SnNi2Tb2 (P4/mbm) | r2SCAN meta-GGA | electrons per atom (filled shells, Sn 5p) 2.9 | band centre from the Fermi level (filled shells, Sn 5p) -2.75 eV
Ti5NbZn2 (I4/mmm) | r2SCAN meta-GGA | volume 16.5 Å³ per atom
C22H36N4O8 (P-1) | r2SCAN + spin-orbit coupling | valence spin splitting 0.00 meV | valence spin splitting coefficient α 0.00 eV Å | conduction spin splitting 0.00 meV | conduction spin splitting coefficient α 0.00 eV Å
Al3PtIr2Zr3 (P-62m) | r2SCAN meta-GGA | nearest neighbours (Pt–Al) 2.57 Å | nearest neighbours (Ir–Al) 2.68 Å | nearest neighbours (Zr–Ir) 2.80 Å
Ag5SF4 (I4/m) | r2SCAN meta-GGA | mean Bader basin volume (Ag) 17.2 Å³ | mean Bader basin volume (S) 18.3 Å³ | mean Bader basin volume (F) 11.8 Å³
Ga3Au4AgBa2 (P-4m2) | r2SCAN meta-GGA | states at Fermi level with spin-orbit coupling 0.47 per eV per atom
Np2HgRb3O9 (P-3m1) | HSE06 hybrid DFT | computed band gap 2.47 eV
Y6BiSb2Se3 (C2/m) | r2SCAN+rVV10 (remark: metallic, and in good metals electrons carry most of the heat) | bulk over shear modulus 1.65 | longitudinal sound speed 4.57 km/s | transverse sound speed 2.65 km/s | mean sound speed 2.94 km/s | Debye temperature 292 K | minimum lattice thermal conductivity 0.61 W/(m K)